formula & symmetry & case & theory & remark & result \\
\hline
CuNiCo6Al4 & I4/mmm & - & GGA-PBEsol & doubtful: the cell and its end members may not have kept one structure & mixing enthalpy with respect to P4/mmm CuCo$_3$Al$_2$ and P4/mmm NiCo$_3$Al$_2$ 1.776 meV atom⁻¹ \\
IrRh2Pt & R-3m & - & r²SCAN & - & near-Fermi-level density of states (DOS, window half-width ≈ 0.2 eV) 1.238 states/eV per atom; mean carrier speed at the Fermi energy 4.769 10⁵ m/s \\
Sc$_4$Rh$_2$CoZn & R-3m, No. 166 & La$_{Sc}$ defect (next to 1 Co, 4 Rh, 6 Sc and 3 Zn), 1 in 16 & WC & - & near-Fermi-level density of states (DOS, window half-width ≈ 0.4 eV) 0.576 states/eV per atom \\
Au$_4$SiGeO$_6$ & P1, No. 1 & - & MACE-MPA-0 (machine-learned potential) & doubtful: it relaxed to a cell whose proportions differ from the given one's by over 8% & volume per atom 15.7 A^3/atom \\
Ba$_2$AuIn$_4$Ge$_3$ & C222, No. 21 & - & GGA-PBEsol & - & near-Fermi-level density of states (DOS, window half-width ≈ 0.4 eV) 0.394 states/eV per atom \\
Sb$_2$SeTe$_2$ & P-1, No. 2 & - & MGGAC & - & hole eff. mass (directional harmonic avg.) 0.127 m_e \\
Zr$_2$PbO$_2$ & I4/mmm, No. 139 & neutral B$_{i}$ defect, 25-atom cell, from the pure elements & r2SCAN+rVV10 & - & ΔE$_f$ 0.90 eV \\
iron metagermanate clinopyroxene & C2/c, No. 15 & (001) facet, 5.0 Å film & HSE & - & electron affinity (EA) 3.56 eV \\